According to DFT (r2SCAN), HfNiPtAl (F-43m) has a volume of 15.2 Å³/atom. According to r2SCAN+rVV10, SbTeCl (P63mc) has a distance to the next valence band of 0.82 eV. According to DFT (r2SCAN), LaFe4B (P6/mmm) has a reflectance (450 nm) of 54 %, a reflectance (550 nm) of 56 %, a reflectance (633 nm) of 55 % and a reflectance (650 nm) of 54 %. At the DFT (r2SCAN) level, Mg2RhAu (Fm-3m) shows an absorption of a small sphere in water (400 to 700 nm) of 22 μm²/μm³ and an absorption of a small sphere in water (700 to 1350 nm) of 5.3 μm²/μm³.